Simulation summary

Q: What does r2SCAN give for the complex formed by substitutional gold and substitutional nitrogen in c-silicon (in its lowest form at each charge)?
A: The minimum principal component of the elastic dipole tensor, charge state +1, Fermi level at the valence band maximum (positive for expansion) is -21.0 eV, the intermediate principal double-force moment of the defect (elastic dipole, positive = expansive), charge +1, Fermi level at the top of the valence band is -13.0 eV and the largest principal value of the elastic dipole tensor in charge state +1 with the Fermi level at the VBM (positive for lattice expansion) is 1.6 eV.